* Rh4Ti5Zn [P4/mmm, #123]: r2SCAN meta-GGA principal component of the electric field gradient at the zinc site 1.19 ×10²¹ V/m², asymmetry parameter η of the Zn EFG tensor 0.00, Zn quadrupolar coupling magnitude 3.51 MHz, highest ν_NQR(Zn) 1.05 MHz
* FeCo14Ge [P4/mmm]: r2SCAN meta-GGA principal component of the electric field gradient at the iron site 0.18 ×10²¹ V/m², asymmetry parameter η of the Fe EFG tensor 0.00, principal component of the electric field gradient at the germanium site 0.89 ×10²¹ V/m², asymmetry parameter η of the Ge EFG tensor 0.00, Ge quadrupolar coupling magnitude 4.20 MHz, highest ν_NQR(Ge) 0.701 MHz